Relaxed structures from a DFT study of an adlayer of CuCp on Al/Cu-terminated η2-CuAl(001) (axes b < c < a)

They can include metastable forms and reference structures, such as a clean host or a free molecule. Learned potentials proposed many of the starting structures, and made any amorphous part.

A slab (Al72C35Cu73H35), relaxed in rev-vdW-DF2 with the first 96 atoms held:
215
Lattice="12.7364 0 0 -3.9308 11.6078 0 0 0 30" pbc="T T F"
Al 2.988 1.012 6
Al 9.356 1.012 6
Cu 0.957 2.48 6.026
Cu 7.325 2.48 6.026
Al 1.677 4.881 6
Al 8.045 4.881 6
Cu -0.354 6.35 6.026
Cu 6.015 6.35 6.026
Al 0.367 8.75 6
Al 6.735 8.75 6
Cu -1.664 10.219 6.026
Cu 4.704 10.219 6.026
Al 0.236 0.08 6.053
Al 6.604 0.08 6.053
Al -1.074 3.949 6.053
Al 5.294 3.949 6.053
Al -2.385 7.819 6.053
Al 3.984 7.819 6.053
Cu 3.058 3.192 7.314
Cu 9.426 3.192 7.314
Cu 1.748 7.061 7.314
Cu 8.116 7.061 7.314
Cu 0.438 10.931 7.314
Cu 6.806 10.931 7.314
Cu 5.284 1.789 7.399
Cu 11.652 1.789 7.399
Cu 3.973 5.659 7.399
Cu 10.341 5.659 7.399
Cu 2.663 9.528 7.399
Cu 9.031 9.528 7.399
Al 0.909 2.464 8.638
Al 7.277 2.464 8.638
Al -0.401 6.334 8.638
Al 5.967 6.334 8.638
Al -1.711 10.203 8.638
Al 4.657 10.203 8.638
Al 3.487 1.181 8.86
Al 9.855 1.181 8.86
Al 2.177 5.05 8.86
Al 8.545 5.05 8.86
Al 0.866 8.919 8.86
Al 7.235 8.919 8.86
Al 4.754 3.767 9.083
Al 11.123 3.767 9.083
Al 3.444 7.636 9.083
Al 9.812 7.636 9.083
Al 2.134 11.505 9.083
Al 8.502 11.505 9.083
Cu 1.69 0.572 10.321
Cu 8.059 0.572 10.321
Cu 0.38 4.442 10.321
Cu 6.748 4.442 10.321
Cu -0.93 8.311 10.321
Cu 5.438 8.311 10.321
Cu 2.605 3.039 10.406
Cu 8.974 3.039 10.406
Cu 1.295 6.908 10.406
Cu 7.663 6.908 10.406
Cu -0.015 10.777 10.406
Cu 6.353 10.777 10.406
Al 3.986 1.35 11.72
Al 10.354 1.35 11.72
Al 0.37 2.282 11.668
Al 6.738 2.282 11.668
Cu 4.707 3.75 11.694
Cu 11.075 3.75 11.694
Al 2.676 5.219 11.72
Al 9.044 5.219 11.72
Al -0.941 6.151 11.668
Al 5.427 6.151 11.668
Cu 3.397 7.62 11.694
Cu 9.765 7.62 11.694
Al 1.366 9.088 11.72
Al 7.734 9.088 11.72
Al -2.251 10.02 11.668
Al 4.117 10.02 11.668
Cu 2.086 11.489 11.694
Cu 8.455 11.489 11.694
Cu 1.75 0.593 12.982
Cu 8.119 0.593 12.982
Cu 0.44 4.462 12.982
Cu 6.808 4.462 12.982
Cu -0.87 8.331 12.982
Cu 5.498 8.331 12.982
Cu 2.666 3.059 13.067
Cu 9.034 3.059 13.067
Cu 1.355 6.928 13.067
Cu 7.723 6.928 13.067
Cu 0.045 10.798 13.067
Cu 6.413 10.798 13.067
Al 4.659 3.734 14.305
Al 11.028 3.734 14.305
Al 3.349 7.604 14.305
Al 9.717 7.604 14.305
Al 2.039 11.473 14.305
Al 8.407 11.473 14.305
Al 7.224 2.454 14.549
Al -0.459 6.319 14.54
Al 5.92 6.315 14.522
Al 4.575 10.176 14.493
Al 0.891 2.458 14.573
Al -1.718 10.204 14.58
Al 0.843 8.879 14.703
Al 9.802 1.139 14.821
Al 3.445 1.163 14.753
Al 8.503 5.005 14.775
Al 2.102 5.069 14.806
Al 7.164 8.939 14.783
Cu 11.815 1.844 16.005
Cu 4.133 5.705 16.001
Cu 2.801 9.613 16.044
Cu 9.191 9.587 16.01
Cu 7.64 0.429 16.071
Cu 1.285 0.457 16.145
Cu 5.436 1.79 16.058
Cu 6.276 4.285 16.128
Cu 10.492 5.727 16.057
Cu -1.4 8.165 16.113
Cu 5.01 8.177 16.096
Cu -0.018 4.279 16.156
Al 10.498 3.554 17.154
Al 9.022 7.363 17.166
Cu 0.694 8.819 17.168
Al 7.905 11.338 17.23
Cu 3.356 1.076 17.305
Al 7.598 2.56 17.341
Al 3.952 3.514 17.29
Cu 8.382 4.975 17.285
Al 6.333 6.475 17.334
Al 2.801 7.488 17.285
Cu 7.078 8.902 17.324
Al 5.001 10.347 17.255
Cu 9.743 1.154 17.44
Cu 2.025 5.059 17.372
Al -0.031 6.468 17.358
Al -1.373 10.324 17.494
Al 1.445 11.134 17.521
Al 1.28 2.557 17.603
Cu 5.422 1.863 18.522
Cu 4.169 5.836 18.572
Cu 9.193 9.521 18.589
H -0.663 2.166 19.061
Cu 9.133 3.255 19.102
Cu 6.534 10.664 19.119
H -0.834 9.224 19.228
Cu 1.672 6.617 19.346
H -2.345 7.122 19.327
H 2.925 10.104 19.297
H 7.772 0.985 19.432
C 0.36 2.314 19.439
H 5.924 4.051 19.42
Cu 2.633 4.169 19.614
C 2.295 10.96 19.551
C 6.768 0.69 19.724
C -1.802 9.281 19.766
H 0.888 0.204 19.99
H 0.163 4.509 19.993
C 5.254 4.665 20.024
H -1.704 5.209 19.959
H 6.329 6.625 19.964
C -2.438 7.974 20.004
H 8.439 5.951 20.107
C 0.641 3.554 20.185
C 0.914 1.254 20.263
C 5.494 6.04 20.343
C 10.223 4.609 20.363
C 8.853 5.006 20.444
H 0.16 7.98 20.5
H 4.629 8.862 20.514
C 1.187 10.86 20.461
C 5.934 1.377 20.634
H 7.262 8.165 20.634
H 0.602 9.966 20.628
C 5.466 9.524 20.719
C 6.839 9.154 20.762
C 10.341 3.323 20.971
C 4.298 4.162 20.984
C 7.603 10.326 21.044
C 5.382 10.916 21.02
C 4.922 0.473 21.08
H 6.14 2.355 21.054
H 11.266 2.776 21.108
C 8.141 3.973 21.109
C 0.89 7.391 21.07
C -1.769 9.928 21.067
H 4.463 11.478 21.133
H 4.102 3.106 21.166
H 8.671 10.36 21.219
C 6.7 11.415 21.201
H -1.354 10.911 21.252
C 1.497 1.791 21.386
C 9.051 2.931 21.42
C 1.333 3.218 21.352
H 7.095 4.023 21.387
C 9.966 7.896 21.356
H 10.912 0.818 21.469
C 4.719 6.357 21.496
H 2.516 8.923 21.489
H 4.136 0.721 21.79
H -0.522 5.764 21.788
C 1.921 8.085 21.841
C 4.01 5.221 21.885
H 9.505 7.048 21.856
H 8.809 2.015 21.953
C 0.34 6.396 21.988
H 4.687 7.315 22.001
C -2.349 9.094 22
H 1.591 3.921 22.141
H 2.001 1.244 22.182
H 3.319 5.178 22.722
C 2.003 7.513 23.091
H -2.478 9.314 23.059
C 1.023 6.466 23.184
H 2.699 7.798 23.88
H 0.83 5.856 24.067
